crystal, symmetry, theory, Ni 3d orbital occupancy per atom, normalized first moment of the occupied Ni 3d projected density of states about EF [eV], Au 5d orbital occupancy per atom, normalized first moment of the occupied Au 5d projected density of states about EF [eV], Sb 5s orbital occupancy per atom, normalized first moment of the occupied Sb 5s projected density of states about EF [eV]
AuNiSb2, P-3m1, DFT (r2SCAN), 8.9, -2.10, 9.7, -4.99, 1.8, -9.56